1. rubidium scandium manganese chloride RbScMnCl6 (P312): MACE-MPA-0 (machine-learned potential) ΔH_f -1.88 eV/atom
2. LiTaIrGa (F-43m): vdW-DF-cx volume per atom 14.4 Å³/atom
3. Ag2Hg2Sc2TeS5 (P1): r²SCAN wavenumber of the lowest-lying optical phonon at the Brillouin zone centre (negative if imaginary) 21.89 cm-1
4. cesium sodium fluoride CsNa2F3 (Immm): GGA-PBEsol volume per atom 17.3 Å³/atom
5. Mg3ZnSi2O8 (Cm), +1% uniaxial strain along [001]: rigid-ion Morse (force field) E_strained − E_unstrained 0.710 meV per atom, uniaxial stress (tension positive) 2.443 GPa
6. palladium platinum selenide PdPtSe2 (Pmmm): GGA-PBEsol mean density of states in a window of roughly ±0.2 eV centred on E_F 0.203 states/eV per atom, Fermi-surface average of v_F 3.071 10⁵ m/s, G_Hill 18.14 GPa, aggregate Young's modulus Y (VRH) 51.45 GPa, isotropic Poisson ratio (VRH) 0.418, polycrystalline P-wave velocity 3.798 km/s
7. magnesium cadmium zinc sulfide Mg2CdZnS4 (Cm): r²SCAN crystal density 3.265 g/cm³, mean nearest-neighbour (NN) spacing 2.406 angstrom, a 14.73 angstrom, unit-cell parameter b 3.996 angstrom, unit cell dimension c 6.923 angstrom, angle β between the conventional lattice vectors a and c 117.7 degrees
8. Sr2AsCl (R-3m), under biaxial strain of +1% in the (0001) plane: HSE calculated electronic band gap 2.06 eV
9. NbMoSi2 (Imm2): HSE mean density of states in a window of roughly ±0.2 eV centred on E_F 0.421 states/eV per atom, Fermi-surface average of v_F 4.207 10⁵ m/s
10. MgZnSe2 (P3m1): HLE17 calculated electronic band gap 2.61 eV
11. magnesium cadmium oxide Mg4CdO5 (I4/m): GGA-PBEsol (remark: doubtful: two programs disagree under PBEsol; without LO-TO splitting) highest Γ-point phonon frequency 574 cm-1
12. α′-Ag3In (Pm-3m), +3.6% shear strain between [110] and [001]: PET-MAD-S 1.6 (machine-learned potential) wavenumber of the lowest-lying optical phonon at the Brillouin zone centre (negative if imaginary) 90.44 cm-1
13. MgLuYAl (F-43m): r²SCAN (remark: without LO-TO splitting) highest Γ-point phonon frequency 247 cm-1
14. Ba3Be3As2PH3 (R3): GGA-PBEsol B_0 60 GPa
15. Ti-Pd compound Ti3Pd (I4/mmm): GGA-PBEsol volume per atom 15.8 Å³/atom
16. Hf-Zr-Mo compound HfZrMo4 (F-43m): HSE ΔH_f -0.14 eV/atom
17. Hg2GeO4 (Fddd): r2SCAN+D3(BJ) ΔH_f -1.03 eV/atom
18. MnGa2S2O2 (C2): r²SCAN (remark: not the ground state) ΔH_f -1.42 eV/atom
19. Hf6CNO (P312), [1-100] axis strained by -4.5%, remaining dimensions unchanged: GGA-PBEsol wavenumber of the lowest-lying optical phonon at the Brillouin zone centre (negative if imaginary) 90.29 cm-1
20. lanthanum silver copper silicide La2AgCuSi2 (P-6m2): r²SCAN a 4.361 angstrom, unit cell dimension c 8.250 angstrom, crystal density 6.177 g/cm³, mean nearest-neighbour (NN) spacing 2.754 angstrom
21. Y3LuO8 (Cm): GGA-PBEsol ⟨ε_∞⟩ 4.259, zero-frequency electronic refractive index (directional average) 2.064
22. Sr5CaAs4P2 (Amm2): HSE volume per atom 29.3 Å³/atom
23. Lu2SiO5 (C2/c): HSE crystal density 8.532 g/cm³, mean nearest-neighbour (NN) spacing 1.878 angstrom, a 11.08 angstrom, unit-cell parameter b 4.980 angstrom, unit cell dimension c 6.910 angstrom, angle β between the conventional lattice vectors a and c 110.7 degrees
24. magnesium cadmium mercury telluride Mg2CdHgTe4 (P3m1): SevenNet-0+D3(BJ) (machine-learned potential) volume per atom 34.1 Å³/atom
25. CdSiN2 (I-42d): TPSS ΔH_f -0.60 eV/atom
26. barium calcium selenide Ba2CaSe3 (P-3m1): GGA-PBEsol hole effective mass m_h* harmonically averaged over directions 0.466 m_e, G_Hill 24.78 GPa, aggregate Young's modulus Y (VRH) 62.46 GPa, C11 72.33 GPa, C12 24.58 GPa
27. tungsten silicide WSi (P4/nmm), -1% [100] uniaxial strain: LDA mean density of states in a window of roughly ±0.2 eV centred on E_F 0.234 states/eV per atom, Fermi-surface average of v_F 4.861 10⁵ m/s, E_strained − E_unstrained 1.297 meV per atom, uniaxial stress (tension positive) -3.133 GPa
28. LiLaSe2 (P-3m1): LDA hole effective mass m_h* harmonically averaged over directions 0.585 m_e
29. ScSnIO6 (P312), under biaxial strain of +2.4% in the (0001) plane: r²SCAN strain perpendicular to the (0001) plane -2.647 %
30. In5N2PAs2 (Cm): SevenNet-l3i5 (machine-learned potential) volume per atom 22.5 Å³/atom
31. cobalt platinum nitride Co3PtN (Pm-3m): GGA-PBEsol mean density of states in a window of roughly ±0.2 eV centred on E_F 1.015 states/eV per atom, spin polarization ratio near the Fermi energy -63.80 %, G_Hill 116.6 GPa, aggregate Young's modulus Y (VRH) 305.2 GPa, C11 460.6 GPa, C12 169.2 GPa
32. SrCaCdAsSb (Cmc2_1): GGA-PBEsol (remark: without LO-TO splitting) highest Γ-point phonon frequency 218 cm-1